Calculated properties

Formula, Theory, Structural energy difference relative to the I-42d form [meV per atom]
1T-S2Sn, MACE-MPA-0+D3(BJ) (machine-learned potential), -122.1